| crystal | space group | system | functional | remark | result |
|---|---|---|---|---|---|
| amorphous Ga-Zn oxide (Ga:Zn = 5:1) | - | Ga atom (with a share of the trapped electrons; neighbours O at 1.89, 1.94 and 1.95 Å; nearest metal Ga at 2.49 Å; 2.39 Å from the defect) at interstitial H (charge -1; as a hydroxyl; nearest metals Ga at 2.4 Å, Ga at 2.5 Å, Ga at 2.6 Å, Ga at 2.6 Å and Ga at 2.9 Å) | HSE06 on r²SCAN geometries | such values missed their lab check; a learned potential made the glass; metals trap two of the electrons; includes a lasting rearrangement of the glass | C_Q (e²qQ/h) of ⁷¹Ga -29.5 MHz; electric field gradient asymmetry parameter 0.24 |
| baddeleyite-type HfO$_2$ | - | Sc–Cu defect pair (Sc$_{\mathrm{Hf}}$–Cu$_{\mathrm{i}}$), charge +1, spin 1/2, about C1 symmetry, nucleus: O with 1 Cu at 1.91 Å and 3 Hf at 2.13 to 2.20 Å, 1.91 Å from the atom with the most spin | r²SCAN on HSE06 geometries | - | ¹⁷O quadrupolar coupling constant C$_Q$ -3.26 MHz; local spin population from Voronoi analysis 0.099 electrons |
| ZrCl$_4$ adsorption on GaN(10-10) bearing Ga–NH$_2$ and N–H terminations, one per top atom | - | undissociated, 1.01 molecules/nm² | rev-vdW-DF2//r²SCAN+rVV10 | not checked against measurements | binding energy to the surface (negative if bound) -2.00 eV |
| Bi_5/ZrN(100) (clean surface) | - | without surface reaction | r²SCAN+rVV10 | this method missed its lab check; the program warned about an electronic state; the flat form isn't level | energy of the heaped or upright form relative to the flat-lying form 0.30 eV |
| CH$_3$CH$_2$I* → CH$_3$CHI* + H* on Cp-precovered Mo(110) (2.3 Cp/nm²) | - | A = 1.75 nm² | RPBE//rev-vdW-DF2 | only an estimate, as no saddle converged; a reactant or product has no intact minimum; further bonds break past the saddle | activation energy (E$_a$) relative to the adsorbed reactant state 0.90 eV |
| monoclinic O$_2$Zr | P2$_1$/c | La–N defect pair (La$_{\mathrm{Zr}}$–N$_{\mathrm{O}}$), charge +1, spin 1/2, on the O site with 3 Zr at a mean 2.09 Å, about C1 symmetry, nucleus: Zr with 7 O at 2.04 to 2.31 Å, 3.15 Å from the atom with the most spin | PBEsol on HSE06 geometries | the isotropic part lacks core polarization | Zr-91 spin-dipolar hyperfine constant A$_{dip}$ (A∥ = A$_{iso}$ + 2A_dip) -3.30 MHz |
| Ga_As point defect near the interface of a coherent In$_{0.5}$Ga$_{0.5}$As epilayer on InP(001) | - | at a depth of 3.8 Å in the In$_{0.5}$Ga$_{0.5}$As from interface 1, with 2 Ga + 2 In as nearest neighbors | HSE06 | one site in one model; shallow levels aren't counted | stable charge state q at E$_F$ = E$_V$ (In$_{0.5}$Ga$_{0.5}$As) 0.00 e; equilibrium charge state with E$_F$ at the conduction band edge of In$_{0.5}$Ga$_{0.5}$As -1 e |
| HfZrO4 | P21 | Be on Hf's site, an ordered alloy, with the pure elements as reservoirs | rev-vdW-DF2 with HSE06 band edges | not checked against measurements | energy of defect formation with the Fermi level at the gap centre 5.17 eV; ground-state defect charge for E$_F$ − E$_V$ = E$_g$/2 -2 e |
| SiH$_3$F* → SiH$_2$F* + H* step on ZrSi$_2$(021) with Si termination and axes c < a < b | - | - | RPBE//rev-vdW-DF2 | the barrier may be too low, as DFT didn't follow the whole path | activation energy (E$_a$) relative to the adsorbed reactant state 0.28 eV; TS energy vs. gas-phase reactant 0.28 eV |
| Si at the Σ9 (114)[1-10] symmetric tilt grain boundary in bcc W | - | 1.17 solute atoms per nm² | RPBE | the same calculation in r2SCAN missed its lab check | impurity segregation energy at its preferred segregation site, relative to its preferred site in bulk tungsten (negative if bound) -1.53 eV |
| gaseous PS2 | - | name: phosphorus disulfide | binary-encounter-Bethe (BEB) theory on G0W0 levels//ωB97X-D3(BJ) | not checked against measurements | E(σ$_{max}$) for electron-impact ionization 59 eV |
| a Si vacancy with added H near the interface of SiO2 on Si(001) (model 3) | - | 3.4 Å into the Si from interface 1 | HSE06 | one site in one model; includes a wider rearrangement of the stack; its rebonding leaves an atom further out short of a bond; not checked against measurements | E$_{bind}$ of H (isolated-atom reference, positive = stable against loss of the atom), same charge -1 with and without the atom 3.05 eV; H binding energy with respect to the isolated atom, Fermi energy at the conduction-band edge of Si (positive if binding is favourable) 3.05 eV |
| bare (100)-oriented TiN surface | - | one impact of a neutral 25 eV Ar atom, incident along the surface normal, impact point 0.1 Å from the centre of the widest gap among the topmost atoms, path 1.40 Å from one top N and 1.58 Å from another top N, substrate at 0 K | RPBE molecular dynamics | not checked against measurements; one trajectory, not a mean | number of slab bonds that remain broken 0.00 |
| amorphous InGaO_x (In/Ga = 2/1) | - | In atom (bonded to 6 O; 3.62 Å from the defect) at an O vacancy holding two H (charge 0; as two H on metals; the missing O was bonded to 1 In and 2 Ga; nearest metals Ga at 2.0 Å, Ga at 2.1 Å, In at 2.4 Å, In at 2.9 Å and Ga at 3.6 Å) | HSE06 on r²SCAN geometries | such values missed their lab check, which had only other elements; a learned potential made the glass; the sign means little, as η is near 1 | C_Q (e²qQ/h) of ¹¹⁵In -247 MHz |
| amorphous SiO2 on monolayer MoS2 | - | O atom (bonded to 1 H at 1.38 Å and 1 Si at 1.55 Å with an angle of 134°; 0.0 Å from the defect's centre; 1.5 Å into the amorphous SiO2 from the interface) at an O dangling bond (backed by one Si) (charge -1; 1.5 Å into the amorphous SiO2 from the interface) in a stack | HSE06 ΔSCF on HSE06+D3(BJ) geometries | atoms' shifts narrowly missed their lab check; one small model of the interface | E$_B$(O 1s, with defect) − E$_B$(O 1s, same atom without defect) -4.74 eV |
| Ge•(Si₂Ge) dangling bond near the relaxed Si$_{0.5}$Ge$_{0.5}$(001)/SiO$_2$ boundary | - | 0.5 Å into the Si0.5Ge0.5 from interface 2, total charge 0, reaction: Ge• + H2O → Ge-OH + H | LC-ωPBE | one path at one site in one model; the released atom ends up bonded, not free; not checked against measurements | energy of the initial state with respect to the neutral dangling bond plus free H$_2$O 0.04 eV; ΔE$_{TS}$ vs. DB⁰ + H$_2$O(g) 1.36 eV; ΔE$_{FS}$ vs. DB⁰ + H$_2$O(g) 0.20 eV |